Simulation summary

| Crystal | Symmetry | System | Functional | Remark | Result |
|---|---|---|---|---|---|
| RbSnInBr6 | P312 | - | r²SCAN | - | mean clamped-ion dielectric constant 3.302; n$_∞$ (orientational average) 1.817 |
| Hf2Co | I4/mcm | - | PBEsol+DMFT | - | largest paramagnetic-state d-shell local moment at long times 0.145 μB; maximum short-time (τ = 0) d-shell moment 1.433 μB; ratio of the quasiparticle effective mass to the band mass 1.120 |
| Ca$_2$F$_6$Hg | Immm | ε$_{biax}$ = +1.2% in the (001) plane | DD-RSH-CAM | - | calculated bandgap energy 8.69 eV |
| S$_3$Se$_5$Sn$_3$Ti | P3m1 | uniaxial strain ε = +0.8% along [1$\bar{1}$00] | r2SCAN+D3(BJ) | doubtful | calculated bandgap energy 0.56 eV |
| As$_2$FeO | Pmc2$_1$ | uniaxial strain ε = -2.4% along [100] | r2SCAN+D3(BJ) | - | calculated bandgap energy 0.65 eV |
| Cu$_2$PbSe$_4$Zn | I$\bar{4}$2m | - | optB88-vdW | - | density of states within about 0.2 eV of the Fermi energy 0.285 states/eV per atom |
| Bi$_2$BrLaO$_4$ | P4/mmm | - | GGA-PBEsol | - | mean atomic volume 18.0 Å³/atom |
| A15 V3Sb | Pm-3n | - | GAM | - | density of states within about 0.2 eV of the Fermi energy 0.682 states/eV per atom |